First-principles data

compound  case  theory  remark  desorption energy of the etching product [eV]
a-ZrF₄  reaction ZrI3* + F* → Zr vacancy + ZrFI3(g) at a top Zr atom (originally bonded to 6 F), 1.39 nm² slab cell  rev-vdW-DF2//r²SCAN+rVV10  not checked against measurements; one site of one small amorphous model  1.18
six-coordinate site of α-AlF₃(011̄2)  reaction Al(CH3COO)3* → Al vacancy + Al(CH3COO)3(g) at a top Al atom (originally bonded to 6 F), 1.92 nm² slab cell  ωB97M-V//r²SCAN+rVV10  not checked against measurements; a state may be metastable  6.74
(101̄0) LaCl₃ surface  reaction La(OH)3* → La vacancy + La(OH)3(g) at a top La atom (originally bonded to 8 Cl), 1.96 nm² slab cell  HSE06-D3(BJ)//r²SCAN+rVV10  not checked against measurements  5.63
SnF4(001)  reaction Sn(OCH3)2* + 2 F* → Sn vacancy + SnF2(OCH3)2(g) at a top Sn atom (originally bonded to 6 F), 1.65 nm² cell  HSE06-D3(BJ)//r²SCAN+rVV10  not checked against measurements  4.26
GaF₃(011̄2) at its fivefold site  reaction Ga(tfac)2* + F* → Ga vacancy + GaF(tfac)2(g) (tfac = trifluoroacetylacetonate) at a top Ga atom (originally bonded to 5 F), 2.01 nm² slab cell  r²SCAN+rVV10  not checked against measurements; a state may be metastable  4.41
fluorinated monoclinic ZrO2(-111), with 18.0 F per nm²  reaction Zr(NH3)* + 4 F* → Zr vacancy + ZrF4(NH3)(g) at a top Zr atom (originally bonded to 6 F; already out on the surface, 6.4 Å from its lattice site), in a rebuilt form of the surface, 1.33 nm² cell  HSE06-D3(BJ)//r²SCAN+rVV10  not checked against measurements; includes a rearrangement of the surface; the surface has many rebuilt forms, and lower ones may exist; the surface is metastable, as it has a lower form  2.74
(1̄11) HfF₄ surface  reaction Hf(OCH3)3* + F* → Hf vacancy + HfF(OCH3)3(g) at a top Hf atom (originally bonded to 6 F), 1.78 nm² slab cell  ωB97M-V//r²SCAN+rVV10  not checked against measurements  3.65
fluorinated α-Al₂O₃(0001) with 10.2 F/nm²  reaction Al(N2H4)2* + 3 F* → Al vacancy + AlF3(N2H4)2(g) at a top Al atom (originally bonded to 3 F and 3 O), rebuilt surface geometry, in-plane cell area 1.37 nm²  HSE06-D3(BJ)//r²SCAN+rVV10  not checked against measurements; a state may be metastable; the surface has many rebuilt forms, and lower ones may exist  5.90